compound & symmetry & functional & result & measured \\
\hline
ScZr₂NiCu₂Al₃ & Amm2, #38 & r2SCAN & C11 172 GPa; C12 108 GPa; C13 100 GPa; C22 195 GPa; C23 77.8 GPa; C33 204 GPa & - \\
BaMoSbO6 & P312 & r2SCAN+U & C11 213 GPa; C12 115 GPa; C13 45.6 GPa; C33 90.3 GPa; C44 28.6 GPa; C15 -15.7 GPa & - \\
rock-salt KCl & Fm-3m & r2SCAN+rVV10 & C11 52.3 GPa; C12 5.4 GPa; C44 6.2 GPa & C11 = 40.5 GPa (B1, single crystal, 298 K, adiabatic), C12 = 6.8 GPa (single crystal, 298 K), C44 = 6.3 GPa (cubic, single crystal) \\
FeRhAs6 & C2/m & r2SCAN & C46 0.0 GPa & - \\
C11H12O6 & P-1 & r2SCAN+rVV10 & C11 24.1 GPa; C12 9.9 GPa; C13 2.9 GPa; C22 20.0 GPa; C23 7.0 GPa; C33 46.1 GPa & - \\
HfGaAl & Imma & r2SCAN & C44 91.1 GPa; C55 88.8 GPa; C66 104 GPa & - \\
RbIn(SeO₃)₂ & Pnma, #62 & r2SCAN & C44 19.0 GPa; C55 25.9 GPa; C66 23.3 GPa & - \\
La3Au4Al7 & C2/m & r2SCAN & C44 60.3 GPa; C55 40.8 GPa; C66 48.8 GPa; C15 -0.8 GPa; C25 -8.0 GPa; C35 4.3 GPa & - \\